amorphous In-Ga-Zn-O (In:Ga:Zn = 3:1:1), O atom (of a hydroxyl; neighbours Ga at 2.16 Å (which has 5 O), In at 2.20 Å (6 O), In at 2.20 Å (6 O); H at 0.969 Å; 0.97 Å from the defect) at an O vacancy holding two H (charge +2; as one H on metal and a hydroxyl; the missing O was bonded to 4 In; nearest metals In at 2.1 Å, In at 2.5 Å, In at 2.6 Å, In at 3.1 Å and In at 3.7 Å); LAK ΔSCF on r2SCAN geometries (remark: a learned potential made the glass; without the cell's charged background, about 0.2 eV higher per unit of positive charge); core-level O 1s binding-energy shift (relative to its element's mean in the defect-free film) 1.92 eV
reaction HfCpCl3(g) + 5/9 Si3H8(g) → HfSi(s) + 5/9 CpH(g) + 2/3 SiCl2(g) + 10/9 C2H4(g) + 5/3 HCl(g); r2SCAN+rVV10//rev-vdW-DF2 (remark: this method missed its lab check, putting depositions too far uphill); electronic reaction energy 3.87 eV; reaction free energy with each gas at 1 bar (200 °C) 2.41 eV; reaction free energy with each gas at 1 bar (300 °C) 2.10 eV; reaction free energy with each gas at 1 bar (400 °C) 1.79 eV
the gas-phase ion-pair formation e⁻ + Ta(vinyl)Cl4 → Ta(vinyl)Cl3⁺ + Cl⁻ + e⁻; CCSD(T)//ωB97X-D3(BJ) (remark: not checked against measurements); thermochemical threshold energy at 0 K 7.05 eV
the gas-phase ligand exchange MoO2Br2 + In(CH3)3 → MoO2(CH3)Br + In(CH3)2Br; PW6B95-D3(BJ)//ωB97X-D3(BJ) (remark: not checked against measurements; DFT didn't confirm the whole path; part of the path wasn't followed, so the barrier may be higher); transition-state enthalpy at 298 K (relative to the separated reactants, singlet path) -14.7 kJ/mol
NbSi2 (niobium silicide) (space group P6222, no. 180), C40-type, sheared along [0001] on the (11-20) plane, remaining stresses relaxed to zero; r²SCAN (remark: past the first instability in r2SCAN); distance between the Si-Si neighbours that the load stretches most (at 21% shear strain) 2.743 Å; distance between the Si-Si neighbours that the load stretches most (at 21.9% shear strain) 2.754 Å; distance between the Si-Si neighbours that the load stretches most (at 22.8% shear strain) 2.667 Å; distance between the Si-Si neighbours that the load stretches most (at 24.5% shear strain) 2.633 Å
aqueous HF2⁻ attack on the In-O bond joining In(OH)2(H2O) and OSn(OH)3 in a cluster model of an In/Ga/Zn/Sn oxide like IGZO or ITO, 3 extra explicit H2O, [etchant] = 1 M, incoming ligand coordinates to the metal first; ωB97M-V/SMD//B3LYP-D4 (remark: this method missed its lab check; includes the metal's uptake of water; the metal may hold too few waters; forms with a further bridge, which can be much lower, were left out); Gibbs energy of the product complex relative to the separated reactants (25 °C) -118.5 kJ/mol
β-Si3N4 (space group P63/m, no. 176), Al on the Si site adjacent to C on the Si site, spin-polarized, total moment 1 μB at charge state 0 and 0 μB at charge state -1, not the lowest-energy structure but a metastable one at charge state 0; r²SCAN (remark: such values missed their lab check); effective phonon energy (charge 0, along the 0/-1 configuration coordinate) 52 meV; relaxation energy (charge -1, from the geometry of charge 0) 0.75 eV; Huang Rhys factor (charge -1, from the geometry of charge 0) 9.1; effective phonon energy (charge -1, along the 0/-1 configuration coordinate) 72 meV; emission width at 0 K (electron capture at charge 0) 0.64 eV
H-covered diamond(001)-2×1, neutral Al atom on C's site, 1.01 nm² cell; RPBE//r2SCAN+rVV10 (remark: r2SCAN+rVV10 missed its lab check; includes a rearrangement of the surface); segregation energy from the ninth atomic layer to the top atomic layer (negative if favourable) -5.26 eV; segregation energy from the ninth atomic layer to the third atomic layer (under a dimer row) (negative if favourable) -0.67 eV
amorphous In-Ga-Zn-O (In:Ga:Zn = 2:1:3), O atom (bonded to 2 In and 2 Zn at 2.06 to 2.16 Å), sample 4, generated by quenching, no defect introduced; r2SCAN with semicore states (remark: such values missed their lab check; a learned potential made the glass); quadrupole coupling C_Q of ¹⁷O 6.17 MHz
hydroxylated α-Al2O3(0001), with 15.3 bridging OH per nm², reaction O-H* + In(NMe2)3 → O-In(NMe2)2* + HNMe2 (first ligand exchange), computational cell spanning 1.37 nm^2; RPBE//r2SCAN+rVV10 (remark: r2SCAN+rVV10 missed its lab check on barriers; a barrierless path may exist); activation barrier (from the adsorbed state) 0.77 eV; transition-state energy (relative to the separated reactants) 0.59 eV; reverse barrier (from the adsorbed products) 0.83 eV; overall barrier (largest rise from any state to a later one, desorption included) 0.77 eV
amorphous gallium-zinc oxide (1:5 Ga:Zn), O atom (bonded to 1 Ga and 3 Zn; 2.88 Å from the defect) at interstitial H (charge -1; as H on metal; nearest metals Zn at 1.8 Å, Zn at 1.8 Å, Zn at 2.6 Å, Zn at 2.8 Å and Zn at 2.8 Å); r²SCAN (remark: not checked against measurements; a learned potential made the glass; usually not the lowest form at this charge; without the cell's charged background, about 0.2 eV higher per unit of positive charge; with the core hole its sign may differ); initial-state O 1s binding-energy shift (relative to its element's mean in the defect-free film) 0.01 eV; initial-state O 1s binding-energy shift (relative to the same atom without the defect) -0.24 eV
SiO2 on (001)-oriented Si, Si atom (bonded to 1 H at 1.48 Å and 3 Si at 2.33 to 2.34 Å; bonded to the added H; 1.9 Å into the Si from the interface) at P on Si's site with added H (charge 0; 3.2 Å into the Si from the interface) in a stack; HSE06 ΔSCF (remark: atoms' shifts narrowly missed their lab check; one small model of the interface; the frozen core made Si's shifts 12% too large in test molecules); core-level Si 2p binding-energy shift (relative to the same atom without the defect) -0.24 eV
Sn on Ni's site in amorphous Ni50Ta50, mean over sites; r²SCAN (remark: not checked against measurements; a learned potential made the glass; only 2 sites gave a value); substitution energy (against bulk Sn and bulk Ni) 1.02 eV
second transition state in the aqueous cleavage of the Si-C bond of Si(OH)3-CH3 (a cluster model of a low-k organosilicate) by acid hydrolysis with H3O⁺, 2 further explicit waters, etchant at 1 mol/L, dissociative path; at this point: H transfer; ωB97M-V/SMD//B3LYP-D4; Si-C Wiberg bond order (bond to the leaving group) 0.03; intrinsic atomic orbital charge on the central Si 1.98 e; intrinsic atomic orbital charge on the leaving C -0.66 e
Sb on Si's site near the interface of SiO2 on Si0.75Ge0.25(001) strained to Si, 1.7 Å into the amorphous SiO2 from interface 1, at a site bonded to 4 O, Fermi level at the VBM of Si0.75Ge0.25, against rhombohedral Sb and Si; HSE06 (remark: one site in one model; not checked against measurements); formation energy (charge -1) 5.81 eV
α-cristobalite SiO2(101) with 4.9 single silanols per nm², C atom (in C6H17N3Zr; bonded to 3 H and N; one of 5 alike) of the adsorbed product of the step O-Zr(NMe2)3* + O → O-Zr(NMe2)2(NMeCH2)* + OH (earlier: Zr(NMe2)4 binds at O-H and loses NMe2 as HNMe2), coverage 0.61 per nm²; PBEsol ΔSCF on r2SCAN+rVV10 geometries (remark: not checked against measurements; the product may have lower forms); core-level C 1s binding-energy shift (relative to C bonded to 3 H and N in gaseous Zr(NMe2)4, a mean over 8 such atoms) -0.19 eV